Task: estimate the r²SCAN+rVV10 result for CsSrCuBr4 [P2_1/m, #11].
Answer: electron DOS mass m_de 0.35 m0, N_c at 300 K 5.1e+18 cm⁻³, energy separation to the next conduction band 1.17 eV, m_h 3.4 m0, m*_DOS,h 5.1 m0 and effective density of states in the valence band at 300 K 2.9e+20 cm⁻³

Q: What does DFT (r2SCAN) give for GaRuSbO6 [P42nm]?
A: The electron DOS mass m_de is 9.2 m0, the N_c at 300 K is 7e+20 cm⁻³, the splitting between the lowest CB and the next like-spin CB is 0.00 eV, the m_h is 2.3 m0, the m*_DOS,h is 5.7 m0 and the effective density of states in the valence band at 300 K is 3.4e+20 cm⁻³.

Q: What does r²SCAN+U give for NiInPuO6 [P-31c, #163]?
A: The electron DOS mass m_de is 4.3 m0, the N_c at 300 K is 2.3e+20 cm⁻³, the splitting between the lowest CB and the next like-spin CB is 0.07 eV, the m_h is 13 m0, the m*_DOS,h is 21 m0 and the effective density of states in the valence band at 300 K is 2.4e+21 cm⁻³.

Q: What does r²SCAN+rVV10 give for K4GaBr7 [C2, #5]?
A: The electron DOS mass m_de is 1.1 m0, the N_c at 300 K is 2.8e+19 cm⁻³, the energy separation to the next conduction band is 1.84 eV, the m_h is 9.6 m0, the m*_DOS,h is 8.2 m0 and the effective density of states in the valence band at 300 K is 5.9e+20 cm⁻³.

Task: estimate the r²SCAN+rVV10 result for Tl3Ce2NpSe6 [C2/m, #12].
Answer: electron DOS mass m_de 13 m0, N_c at 300 K 1.1e+21 cm⁻³, splitting between the lowest CB and the next like-spin CB 0.00 eV, separation between the spin-up and spin-down conduction band minima 0.39 eV, m*_DOS,h 17 m0 and effective density of states in the valence band at 300 K 1.7e+21 cm⁻³

Q: What does DFT (r2SCAN) give for LiVN2 [Pna2_1, #33]?
A: The electron DOS mass m_de is 2.5 m0, the N_c at 300 K is 1e+20 cm⁻³, the energy separation to the next conduction band is 0.00 eV, the m_h is 1.7 m0, the m*_DOS,h is 4.6 m0 and the effective density of states in the valence band at 300 K is 2.4e+20 cm⁻³.

Q: What does DFT (r2SCAN) give for Sr2ErGaS5 [Cmc2_1, #36]?
A: The electron DOS mass m_de is 0.49 m0, the N_c at 300 K is 8.7e+18 cm⁻³, the energy separation to the next conduction band is 0.25 eV, the m_h is 1.2 m0, the m*_DOS,h is 1.5 m0 and the effective density of states in the valence band at 300 K is 4.6e+19 cm⁻³.

Task: estimate the r²SCAN+rVV10 result for K3PrTm2Se6 [C2/m, #12].
Answer: electron DOS mass m_de 1.4 m0, N_c at 300 K 4.1e+19 cm⁻³, energy separation to the next conduction band 0.35 eV, m_h 0.71 m0, m*_DOS,h 1.3 m0 and effective density of states in the valence band at 300 K 3.7e+19 cm⁻³

Q: What does r²SCAN+U+rVV10 give for Rb2KCrI6 [R-3, #148]?
A: The electron DOS mass m_de is 2.0 m0, the N_c at 300 K is 7.3e+19 cm⁻³, the splitting between the lowest CB and the next like-spin CB is 0.13 eV, the separation between the spin-up and spin-down conduction band minima is 1.88 eV, the m_h is 2.8 m0 and the m*_DOS,h is 1.8 m0.

Task: estimate the r²SCAN+rVV10 result for Ti(NO3)4 (titanium(IV) nitrate) [P2_1/c, #14].
Answer: electron DOS mass m_de 23 m0, N_c at 300 K 2.8e+21 cm⁻³, energy separation to the next conduction band 0.00 eV, m_h 23 m0, m*_DOS,h 19 m0 and effective density of states in the valence band at 300 K 2.1e+21 cm⁻³

Task: estimate the r²SCAN+rVV10 result for CsZnCmS3 [Cmcm, #63].
Answer: electron DOS mass m_de 1.8 m0, N_c at 300 K 6.2e+19 cm⁻³, splitting between the lowest CB and the next like-spin CB 0.00 eV, m_h 1.9 m0, m*_DOS,h 4.6 m0 and effective density of states in the valence band at 300 K 2.4e+20 cm⁻³

Task: estimate the r²SCAN+rVV10 result for Cs2SeCl4 [I4/mmm, #139].
Answer: electron DOS mass m_de 4.5 m0, N_c at 300 K 2.4e+20 cm⁻³, energy separation to the next conduction band 0.50 eV, m_h 26 m0, m*_DOS,h 21 m0 and effective density of states in the valence band at 300 K 2.5e+21 cm⁻³

Q: What does DFT (r2SCAN) give for In5GaS7 [P21/m]?
A: The electron DOS mass m_de is 0.39 m0, the N_c at 300 K is 6.2e+18 cm⁻³, the energy separation to the next conduction band is 0.36 eV, the m_h is 0.55 m0, the m*_DOS,h is 0.58 m0 and the effective density of states in the valence band at 300 K is 1.1e+19 cm⁻³.

Task: estimate the DFT (r2SCAN) result for YBiWO6 [P-31c, #163].
Answer: electron DOS mass m_de 1.8 m0, N_c at 300 K 6.1e+19 cm⁻³, energy separation to the next conduction band 0.57 eV, m_h 0.57 m0, m*_DOS,h 0.56 m0 and effective density of states in the valence band at 300 K 1e+19 cm⁻³

Task: estimate the r²SCAN+rVV10 result for C5H5NICl (pyridine iodine monochloride) [P-1, #2].
Answer: electron DOS mass m_de 5.6 m0, N_c at 300 K 3.4e+20 cm⁻³, energy separation to the next conduction band 0.11 eV, m_h 12 m0, m*_DOS,h 13 m0 and effective density of states in the valence band at 300 K 1.1e+21 cm⁻³

Task: estimate the DFT (r2SCAN) result for CsNa2AuO2 [Pnnm, #58].
Answer: electron DOS mass m_de 2.0 m0, N_c at 300 K 7.2e+19 cm⁻³, energy separation to the next conduction band 0.00 eV, m_h 8.7 m0, m*_DOS,h 12 m0 and effective density of states in the valence band at 300 K 1.1e+21 cm⁻³

Task: estimate the r²SCAN+rVV10 result for Cs4ScNp3S8 [R-3m, #166].
Answer: electron DOS mass m_de 0.47 m0, N_c at 300 K 8e+18 cm⁻³, splitting between the lowest CB and the next like-spin CB 0.01 eV, separation between the spin-up and spin-down conduction band minima 0.28 eV, m_h 1.2 m0 and m*_DOS,h 1.6 m0

Q: What does r²SCAN+rVV10 give for C14H8N2O2 [P2_1/c, #14]?
A: The electron DOS mass m_de is 7.1 m0, the N_c at 300 K is 4.7e+20 cm⁻³, the energy separation to the next conduction band is 0.00 eV, the m_h is 8.4 m0, the m*_DOS,h is 8.6 m0 and the effective density of states in the valence band at 300 K is 6.3e+20 cm⁻³.

Q: What does DFT (r2SCAN) give for BaCrTeO6 [C2, #5]?
A: The electron DOS mass m_de is 17 m0, the N_c at 300 K is 1.8e+21 cm⁻³, the splitting between the lowest CB and the next like-spin CB is 1.32 eV, the m_h is 7.8 m0, the m*_DOS,h is 8.2 m0 and the effective density of states in the valence band at 300 K is 5.8e+20 cm⁻³.

Q: What does r²SCAN+rVV10 give for Ba2SrAl2As4 [C2/m, #12]?
A: The electron DOS mass m_de is 0.46 m0, the N_c at 300 K is 7.9e+18 cm⁻³, the energy separation to the next conduction band is 0.92 eV, the m_h is 0.63 m0, the m*_DOS,h is 1.1 m0 and the effective density of states in the valence band at 300 K is 2.9e+19 cm⁻³.

Task: estimate the r²SCAN+rVV10 result for TlYGeS4 [P21/m].
Answer: electron DOS mass m_de 1.6 m0, N_c at 300 K 5.2e+19 cm⁻³, energy separation to the next conduction band 0.35 eV, m_h 1.2 m0, m*_DOS,h 1.7 m0 and effective density of states in the valence band at 300 K 5.8e+19 cm⁻³

Q: What does DFT (r2SCAN) give for Rb2KMg3H9 [R-3m, #166]?
A: The electron DOS mass m_de is 0.42 m0, the N_c at 300 K is 6.7e+18 cm⁻³, the energy separation to the next conduction band is 1.07 eV, the m_h is 1.1 m0, the m*_DOS,h is 2.6 m0 and the effective density of states in the valence band at 300 K is 1.1e+20 cm⁻³.

Q: What does r²SCAN+U give for Ba2Be2UO6 [R-3m, #166]?
A: The electron DOS mass m_de is 4.5 m0, the N_c at 300 K is 2.4e+20 cm⁻³, the splitting between the lowest CB and the next like-spin CB is 0.16 eV, the separation between the spin-up and spin-down conduction band minima is 0.30 eV, the m_h is 7.4 m0 and the m*_DOS,h is 4.1 m0.

Q: What does r²SCAN+U give for YbCrTeO6 [P-31c, #163]?
A: The electron DOS mass m_de is 25 m0, the N_c at 300 K is 3.2e+21 cm⁻³, the splitting between the lowest CB and the next like-spin CB is 0.00 eV, the m_h is 5.8 m0, the m*_DOS,h is 7.4 m0 and the effective density of states in the valence band at 300 K is 5.1e+20 cm⁻³.

Task: estimate the r²SCAN+rVV10 result for K3TaSe4 [Pnma].
Answer: electron DOS mass m_de 2.9 m0, N_c at 300 K 1.2e+20 cm⁻³, energy separation to the next conduction band 0.00 eV, m_h 1.9 m0, m*_DOS,h 1.7 m0 and effective density of states in the valence band at 300 K 5.8e+19 cm⁻³

Task: estimate the r²SCAN+rVV10 result for CsTl2Br2Cl [I4/mmm, #139].
Answer: electron DOS mass m_de 2.2 m0, N_c at 300 K 8e+19 cm⁻³, energy separation to the next conduction band 0.01 eV, m_h 0.70 m0, m*_DOS,h 1.9 m0 and effective density of states in the valence band at 300 K 6.7e+19 cm⁻³

Task: estimate the DFT (r2SCAN) result for Li6Hf2O7 [C2/c, #15].
Answer: electron DOS mass m_de 1.1 m0, N_c at 300 K 2.7e+19 cm⁻³, energy separation to the next conduction band 0.00 eV, m_h 2.0 m0, m*_DOS,h 2.3 m0 and effective density of states in the valence band at 300 K 8.9e+19 cm⁻³

Task: estimate the r²SCAN+U result for Li2AgNiCl6 [P1, #1].
Answer: electron DOS mass m_de 3.6 m0, N_c at 300 K 1.7e+20 cm⁻³, splitting between the lowest CB and the next like-spin CB 2.24 eV, m_h 4.9 m0, m*_DOS,h 5.4 m0 and effective density of states in the valence band at 300 K 3.2e+20 cm⁻³

Q: What does DFT (r2SCAN) give for BaSrBiInO6 [P4_2/nnm, #134]?
A: The electron DOS mass m_de is 0.34 m0, the N_c at 300 K is 4.9e+18 cm⁻³, the energy separation to the next conduction band is 2.33 eV, the m_h is 1.9 m0, the m*_DOS,h is 3.1 m0 and the effective density of states in the valence band at 300 K is 1.4e+20 cm⁻³.

Task: estimate the r²SCAN+rVV10 result for Cs2CuH3 [P6_3/mmc, #194].
Answer: electron DOS mass m_de 4.0 m0, N_c at 300 K 2e+20 cm⁻³, energy separation to the next conduction band 0.00 eV, m_h 1.2 m0, m*_DOS,h 1.8 m0 and effective density of states in the valence band at 300 K 6.1e+19 cm⁻³

Task: estimate the r²SCAN+rVV10 result for Cs2Li2ThTe4 [C2/m].
Answer: electron DOS mass m_de 1.7 m0, N_c at 300 K 5.5e+19 cm⁻³, energy separation to the next conduction band 0.88 eV, m_h 1.4 m0, m*_DOS,h 2.6 m0 and effective density of states in the valence band at 300 K 1.1e+20 cm⁻³

Q: What does DFT (r2SCAN) give for K2AgAcF8 [P-1, #2]?
A: The electron DOS mass m_de is 21 m0, the N_c at 300 K is 2.3e+21 cm⁻³, the energy separation to the next conduction band is 4.86 eV, the m_h is 35 m0, the m*_DOS,h is 22 m0 and the effective density of states in the valence band at 300 K is 2.7e+21 cm⁻³.